First-principles data

Within r2SCAN, Th2Pa2O9 (space group P-3m1) is found to have a density of 9.70 g cm⁻³, a decomposition energy ΔEd (compound minus competing phases) of 7 meV/atom and an E_coh of 7.86 eV atom⁻¹.
Within r2SCAN+rVV10, LuLaSe₃ (space group Cmcm, #63) is found to have a density of 6.90 g cm⁻³, a decomposition energy ΔEd (compound minus competing phases) of -10 meV/atom and an E_coh of 5.62 eV atom⁻¹.
Within r2SCAN+U, WO2 (space group P21) is found to have a density of 10.95 g cm⁻³. As measured, WO2 (monoclinic, P21/c) has a density of 10.8 g/cm³ (298 K).
Ag14In7Ga6SbO28 (space group P-3) was studied in r2SCANh, where its density equals 7.21 g cm⁻³.